r2SCAN-D4//ωB97X-D3(BJ) gives the gas-phase dissociative electron attachment e⁻ + InH2(OSiMe3) → InH2 + OSiMe3⁻ (remark: not checked against measurements) a thermochemical threshold energy at 0 K of 1.14 eV.

PBE0-D3(BJ)//ωB97X-D3(BJ) predicts that the gas-phase DEA reaction HO2 + e⁻ → OH⁻ + O (parent molecule: hydroperoxyl radical) (remark: not checked against measurements) has a thermochemical threshold energy at 0 K of 1.31 eV.

B2GP-PLYP-D3(BJ)//ωB97X-D3(BJ) gives the gas-phase dissociative electron attachment e⁻ + WCl2Br3 → WCl2Br2⁻ + Br (remark: not checked against measurements) a thermochemical threshold energy at 0 K of 0.16 eV.

ωB97M-V//ωB97X-D3(BJ) predicts that the gas-phase dissociative electron attachment e⁻ + Se(OH)(OMe) → Se(OH) + OCH3⁻ (remark: not checked against measurements) has a thermochemical threshold energy at 0 K of 0.90 eV.

ωB97M-V//ωB97X-D3(BJ) predicts that the gas-phase DEA channel GeO(OH) + e⁻ → GeO + OH⁻ (remark: not checked against measurements) has a thermochemical threshold energy at 0 K of -0.09 eV.

ωB97M-V//ωB97X-D3(BJ) predicts that the gas-phase dissociative electron attachment e⁻ + CH2SiMe3 → SiMe3⁻ + CH2 (parent molecule: trimethylsilylmethyl radical) (remark: not checked against measurements) has a thermochemical threshold energy at 0 K of 3.51 eV.

r2SCAN-D4//ωB97X-D3(BJ) gives the gas-phase DEA reaction ZnHBr + e⁻ → ZnBr⁻ + H (remark: not checked against measurements) a thermochemical threshold energy at 0 K of 1.15 eV.

B2GP-PLYP-D3(BJ)//ωB97X-D3(BJ) gives the gas-phase dissociative ionization e⁻ + Zn(NMe2)2 → Zn(NMe2) + NMe2⁺ + 2 e⁻ (remark: not checked against measurements; a ground state's spin is unsure; the ion is taken intact, though it has a lower isomer) a thermochemical threshold energy at 0 K of 11.79 eV.

r2SCAN-D4//ωB97X-D3(BJ) gives the gas-phase dissociative electron attachment e⁻ + WF6(SMe2) → WF5(SMe2) + F⁻ (remark: not checked against measurements) a thermochemical threshold energy at 0 K of 1.01 eV.

r2SCAN-D4//ωB97X-D3(BJ) predicts that the gas-phase dissociative ionization e⁻ + ZnEt(OiPr) → Zn(OiPr)⁺ + C2H5 + 2 e⁻ (remark: not checked against measurements) has a thermochemical threshold energy at 0 K of 10.81 eV.

B2GP-PLYP-D3(BJ)//ωB97X-D3(BJ) predicts that the gas-phase dissociative ionization e⁻ + GeMe3(CH2tBu) → GeMe2(CH2tBu)⁺ + CH3 + 2 e⁻ (remark: not checked against measurements) has a thermochemical threshold energy at 0 K of 9.34 eV.

r2SCAN-D4//ωB97X-D3(BJ) predicts that the gas-phase electron-impact dissociative ionization e + SiH3(NC4H8) → SiH2(NC4H8)⁺ + H + 2e (ligand: pyrrolidino) (remark: not checked against measurements) has a thermochemical threshold energy at 0 K of 9.83 eV.

PBE0-D3(BJ)//ωB97X-D3(BJ) predicts that the gas-phase ion-pair formation e⁻ + Ru(allyl)2(cod) → Ru(allyl)(cod)⁺ + allyl⁻ + e⁻ (cod: 1,5-cyclooctadiene) (remark: not checked against measurements) has a thermochemical threshold energy at 0 K of 8.07 eV.

r2SCAN-D4//ωB97X-D3(BJ) predicts that the gas-phase reaction e + W(NO) → NO⁺ + W + 2e (remark: not checked against measurements; a ground state's spin is unsure) has a thermochemical threshold energy at 0 K of 12.94 eV.

ωB97M-V//ωB97X-D3(BJ) predicts that electron-attachment-induced dissociation of gaseous GeF into F⁻ and a neutral germanium atom (remark: not checked against measurements; an atom's spin-orbit lowering may be too small) has a thermochemical threshold energy at 0 K of 1.94 eV.

ωB97M-V//ωB97X-D3(BJ) predicts that electron-induced dipolar dissociation (DD) of an isolated Pd(PF3) molecule into Pd⁺ and [PF3]⁻ (remark: not checked against measurements; unsure, as CCSD(T) disagrees) has a thermochemical threshold energy at 0 K of 10.35 eV.

B2GP-PLYP-D3(BJ)//ωB97X-D3(BJ) predicts that electron-induced dipolar dissociation (DD) of an isolated Li(OH) molecule into Li⁺ and [OH]⁻ (remark: not checked against measurements) has a thermochemical threshold energy at 0 K of 8.05 eV.

ωB97M-V//ωB97X-D3(BJ) gives the gas-phase ion-pair formation e⁻ + InCpMe → InCp⁺ + CH3⁻ + e⁻ (remark: not checked against measurements) a thermochemical threshold energy at 0 K of 7.96 eV.

r2SCAN-D4//ωB97X-D3(BJ) gives the gas-phase dissociative electron attachment e⁻ + AlMe2(Me-amd) → AlMe2 + Me-amd⁻ (Me-amd: N,N'-dimethylacetamidinato) (remark: not checked against measurements) a thermochemical threshold energy at 0 K of 3.31 eV.

ωB97M-V//ωB97X-D3(BJ) predicts that the gas-phase DEA reaction SiH3Br + e⁻ → SiH2Br⁻ + H (remark: not checked against measurements) has a thermochemical threshold energy at 0 K of 1.80 eV.

CCSD(T)//ωB97X-D3(BJ) predicts that the appearance of F⁺ from gaseous Si(SiH3)F under electron impact (co-products: Si(SiH3) + 2 e⁻) (remark: not checked against measurements) has a thermochemical threshold energy at 0 K of 23.29 eV.

r2SCAN-D4//ωB97X-D3(BJ) gives the gas-phase dissociative ionization e⁻ + GeH3(NEt2) → GeH2(NEt2) + H⁺ + 2 e⁻ (remark: not checked against measurements) a thermochemical threshold energy at 0 K of 16.77 eV.

PBE0-D3(BJ)//ωB97X-D3(BJ) predicts that the gas-phase dissociative ionization e⁻ + In(EtCp)Me2 → InMe2 + EtCp⁺ + 2 e⁻ (remark: not checked against measurements; a ground state's spin is unsure) has a thermochemical threshold energy at 0 K of 10.28 eV.

ωB97M-V//ωB97X-D3(BJ) predicts that the gas-phase dissociative ionization e⁻ + AcOnBu → CH3CH2CH2CH2OCO + CH3⁺ + 2 e⁻ (parent molecule: butyl acetate) has a thermochemical threshold energy at 0 K of 13.78 eV.